We ran rVV10 on SnCdO₂ (Cm, monoclinic) and found that its Cd-site bond length averaged over the 2 nearest neighbours is 2.252 Å.